Simulation summary

Ca2AuSb [Amm2] by HSE06 -> computed band gap with spin-orbit coupling 0.00 eV
TiHf₂ [Pnma, No. 62] by r2SCAN -> computed band gap with spin-orbit coupling 0.00 eV
AuPtPdTe₄ [Imma, No. 74] by HSE06 -> computed band gap with spin-orbit coupling 0.00 eV
LaAuZn2Ga [Imm2] by r2SCAN -> computed band gap with spin-orbit coupling 0.00 eV
PtPdY₃ [P1̄, No. 2] by r2SCAN -> computed band gap with spin-orbit coupling 0.00 eV
La3Ni8Sn [R3m] by r2SCAN -> computed band gap with spin-orbit coupling 0.00 eV
Co₁₀HfY [Pmmm, No. 47] by r2SCAN -> computed band gap with spin-orbit coupling 0.00 eV
PdFeTe₄ [P2/m, No. 10] by r2SCAN+rVV10 -> computed band gap with spin-orbit coupling 0.00 eV
Fe₂Hf₃Sc₂ [C2/m, No. 12] by r2SCAN -> computed band gap with spin-orbit coupling 0.00 eV
GaSbS [Cmc2₁, No. 36] by HSE06 -> computed band gap with spin-orbit coupling 0.00 eV
HfZrTiNi3PdAs4 [Pm] by r2SCAN -> computed band gap with spin-orbit coupling 0.00 eV
Ta₂AuAgS₄ [P3̄m1, No. 164] by HSE06 -> computed band gap with spin-orbit coupling 0.00 eV
Mg2Au6ZnAl [P-1] by r2SCAN -> computed band gap with spin-orbit coupling 0.00 eV
SnMn₂CuCl₈ [P2/m, No. 10] by r2SCAN+U -> computed band gap with spin-orbit coupling 0.00 eV
InPt₃Mg₃ [R3̄m, No. 166] by r2SCAN -> computed band gap with spin-orbit coupling 0.00 eV
PbOsO4 [Cmcm] by HSE06 -> computed band gap with spin-orbit coupling 0.00 eV